DFT results

At the DFT (r2SCAN) level, Ge3Mo5 in I4/mcm, No. 140 shows a width of the hyperbolic energy window of 0.00 eV, a metric chroma (C*) of 1, a CIELAB lightness of 80, a redness (a*) of -1, a b* value of -1 and a minimum principal-axis plasma energy ħω_p,min of 3.03 eV.

At the DFT (r2SCAN) level, the AgAsHgO4 (1 1 1) surface in Fdd2, No. 43 (remark: may be polar) shows an E_surf of 0.5 J/m^2.

According to TASK, O4SnW in Pnna, No. 52 has a TASK-calculated energy separation between the lowest direct gap and the fundamental gap of 0.04 eV.

At the DFT (PBEsol) level, B2Pt5 in C2/c, No. 15 shows an enthalpy of formation of -0.2 eV per atom.

At the phonons alone in r2SCAN, at 300 K level, C3Ta2Zr in Immm, No. 71 shows an electronic mean free path ℓ at T = 300 K calculated with r²SCAN of 5.0 nm.

According to HSE06+D3, In2SSn in I-42d, No. 122 has an atomic volume of 30 Å³ per atom.

At the r2SCAN+rVV10 level, GaNd5Te4 in I4/m, No. 87 shows a bulk modulus K of 61 GPa.

At the Boltzmann equation in r2SCAN level, Ba2Al2O5 in Pbca shows a fraction of the phonon thermal conductivity carried by interband tunneling at 300 K (r2SCAN BTE) of 31.38 % and a mean ratio of phonon line width to phonon frequency at 300 K (DFT-BTE, r2SCAN) of 2.38 %.

At the DFT (r2SCAN) level, CaGaP in Cmcm, No. 63 (temperature: 300) (remark: without scattering by electrons; metallic, and in good metals electrons carry most of the heat; the lattice part leaves out scattering by electrons, so may be too high) shows a maximum directional lattice thermal conductivity at 300 K from the Boltzmann transport equation with r2SCAN of 8.61 W/(m·K), a Tr(κL)/3 of the isotopically pure material at 300 K (BTE, r2SCAN functional) of 7.54 W/(m·K), a r2SCAN phonon thermal conductivity in the a direction at 300 K from Boltzmann transport theory of 8.36 W/(m·K), a κL along b at 300 K (r2SCAN, phonon BTE) of 5.28 W/(m·K) and a c-axis lattice thermal conductivity at 300 K from the Boltzmann transport equation with r2SCAN of 8.61 W/(m·K).

At the DFT (r2SCAN) level, Al5CuZr2 in Pbam, No. 55 shows a calculated bandgap energy of 0.0 eV.

According to Boltzmann equation in r2SCAN, Ba4In6O13 in Iba2, No. 45 has a fraction of the phonon thermal conductivity carried by interband tunneling at 300 K (r2SCAN BTE) of 38.22 %, a mean ratio of phonon line width to phonon frequency at 300 K (DFT-BTE, r2SCAN) of 4.25 % and an average κL at 300 K (BTE, r2SCAN) of 1.62 W/(m·K).

At the DFT (PBEsol) level, LaRuSi3 in I4mm, No. 107 shows a bulk modulus K of 126 GPa.